First-principles data

| Compound | System | Functional | Remark | Result |
|---|---|---|---|---|
| F-covered amorphous SiO2 (4.1 F atoms/nm²) | etch step (*O)2SiF2 + Cl(g) → (*O)SiClF2 + *O• (Cl• breaking the Si-O back bond, from the Si side), at a site where one Si atom starts bonded to F at 1.56, F at 1.58, O at 1.60, O at 1.61 Å, 1.45 nm² cell | transition-state theory on r²SCAN+rVV10 | this method missed its lab check on barriers; a lower path may exist; one patch of a glass that a learned potential made; one site of one small amorphous model; semilocal DFT tends to lower or remove radicals' barriers; the surface is metastable, as it has a lower form; without the halogen atom's spin-orbit coupling | log10(rate/s⁻¹) per free site, from the gas at 1 Torr and 25 °C -18.8; log10(rate/s⁻¹) per free site, from the gas at 1 Torr and 250 °C -8.8; log10(rate/s⁻¹) per free site, from the gas at 1 Torr and 600 °C -3.4 |
| Ge(100)-(2×1), with one H on each dimer atom | etch step (*Ge)2(*GeH)Ge(OCH3) + HCl(g) → (*Ge)2GeCl(OCH3) + *GeH2 (HCl breaking the Ge-Ge dimer bond), 1.28 nm² cell | transition-state theory on r²SCAN+rVV10 | this method missed its lab check on barriers | log10(r/s⁻¹) for barrier crossing per vacant site from the gas at 1 Torr and 25 °C -13.0; log10(r/s⁻¹) for barrier crossing per vacant site from the gas at 1 Torr and 250 °C -6.1; log10(r/s⁻¹) for barrier crossing per vacant site from the gas at 1 Torr and 600 °C -2.2 |
| β-Si3N4(0001) with 6.0 × 10¹⁴ Si-H and 6.0 × 10¹⁴ NH cm⁻² | etch step (*N)2(*NH)SiH + HCl(g) → (*N)2(*NH)SiCl + H2(g) (HCl replacing H), 1.50 nm² cell | transition-state theory on HSE06-D3(BJ)//r²SCAN+rVV10 with a CCSD(T) cluster correction | r2SCAN+rVV10 missed its lab check on barriers | log10(r/s⁻¹) for barrier crossing per vacant site from the gas at 1 Torr and 25 °C -21.6; log10(r/s⁻¹) for barrier crossing per vacant site from the gas at 1 Torr and 250 °C -11.1; log10(r/s⁻¹) for barrier crossing per vacant site from the gas at 1 Torr and 600 °C -5.4; log10(k/s⁻¹) for barrier crossing from the adsorbed state at 25 °C -15.7; log10(k/s⁻¹) for barrier crossing from the adsorbed state at 250 °C -3.7 |
| F-Si(110) surface with each top Si atom singly terminated | etch step F2(g) → F (on the site's neighbour Si) + F (on the site's own Si), with the surface's Si-Si parted (the first reaction of F2 near the Si-Si back bond of (*Si)(*SiF)2SiF), 1.25 nm² cell | transition-state theory on RPBE//r²SCAN+rVV10 | r2SCAN+rVV10 missed its lab check on barriers; another bond may react more easily | log10(r/s⁻¹) for barrier crossing per vacant site from the gas at 1 Torr and 25 °C -2.2; log10(r/s⁻¹) for barrier crossing per vacant site from the gas at 1 Torr and 250 °C 0.3; log10(r/s⁻¹) for barrier crossing per vacant site from the gas at 1 Torr and 600 °C 1.8 |